Calculations on the RuAl(110)-supported Zn_6 cluster (bare support) (lowest-energy flat-lying configuration) with PBEsol yield a shortest Zn-Zn distance in the cluster of 2.58 Å, a shortest adsorbate–Ru(surface) distance of 2.43 Å, an overall charge state of the cluster from Bader charge analysis of 0.35 e, a net Hirshfeld spin moment of the cluster of 0.0 Bohr magnetons and a binding energy of the cluster to the surface, relative to the free cluster in the same frozen geometry (positive if bound) of 11.51 eV.
Calculations on Zn ad-cluster of 4 atoms on Ta(110) (lowest in energy among the heaped or upright isomers) with r²SCAN+rVV10 yield a shortest Zn-Zn distance in the cluster of 2.47 Å, a shortest adsorbate–Ta(surface) distance of 2.67 Å, an overall charge state of the cluster from Bader charge analysis of -0.81 e, a net Hirshfeld spin moment of the cluster of 0.0 Bohr magnetons and a binding energy of the cluster to the surface, relative to the free cluster in the same frozen geometry (positive if bound) of 6.24 eV.
With r²SCAN+rVV10, we obtain for Zn_5 on monolayer h-BN (lowest in energy among the heaped or upright isomers) a shortest Zn-Zn distance in the cluster of 2.56 Å, a shortest adsorbate–N(surface) distance of 3.25 Å, an overall charge state of the cluster from Bader charge analysis of 0.07 e, a net Hirshfeld spin moment of the cluster of 0.0 Bohr magnetons and a binding energy of the cluster to the surface, relative to the free cluster in the same frozen geometry (positive if bound) of 0.57 eV.